crystal; space group; case; theory; remark; result
ordered Ge0.5625Si0.4375; Pmm2, No. 25; neutral germanium vacancy (V(Ge)) (site 6 of 9), 32-atom cell, Ge-rich; GGA-PBEsol; doubtful: a label or description may not fit the structure that was computed; E_form 2.48 eV
PtCoGe; P3m1; (11-20) surface, 8.1 Å film; BEEF-vdW; doubtful: it includes the strain energy of another functional's geometry; surface energy per unit area 1.14 J/m²
Bi1 F1 S1; Pnma, No. 62; neutral hydrogen interstitial (H(i)), 24-atom cell, from the pure elements; SevenNet-l3i5+D3(BJ) (machine-learned potential); -; E_form 0.29 eV
Ga2 Pd6 Sc1; C2/m, No. 12; -; r2SCAN+D3(BJ); -; volume per atom 15.0 Å³/atom
ordered AlP0.4Sb0.6; I-4m2, No. 119; (100) face, 4.2 Å film; HSE12s; -; E_vac − E_VBM 5.42 eV
C3 Nb2 Ti1; C2/m, No. 12; neutral niobium vacancy (V(Nb)) (site 3 of 3), 36-atom cell, from the pure elements; PET-OMat-S (machine-learned potential); -; E_form 5.02 eV
Cd1 Cl6 Sn1; R-3, No. 148; (10-10) face, 9.0 Å film; r²SCAN; -; calculated band-gap energy 1.88 eV
TaS2; R-3m; Nb substituting for Ta, 1 in 8; HSE06+D3(BJ); -; substitution energy 0.07 eV
Ca2CdAsBi; Cmc21; (100) surface, 8.9 Å film; HISS+SOC; -; calculated band-gap energy 0.59 eV
Rb3K2CuSb2; R-3m; Ra substituting for Rb (next to 3 Cu, 4 K, 4 Rb and 3 Sb), 1 in 12; r2SCAN+D3(BJ); doubtful; substitution energy 0.63 eV
Ga1 Se2 Y3; Immm, No. 71; -; GGA-PBEsol; -; volume per atom 23.6 Å³/atom
Ru1 Zn6; Fm-3m, No. 225; -; r2SCAN+SOC; -; calculated band-gap energy 0.00 eV